First-principles data

transition-state theory on PBE0-D3(BJ) gives the gas-phase reaction AsH2Ph → AsH + C6H6 (remark: not checked against measurements; the products need a change of spin) a log10 of the first-order rate coefficient at the high-pressure limit, in s⁻¹, at 200 °C of -7.2, a log10 of the first-order rate coefficient at the high-pressure limit, in s⁻¹, at 300 °C of -3.6 and a log10 of the first-order rate coefficient at the high-pressure limit, in s⁻¹, at 400 °C of -1.0.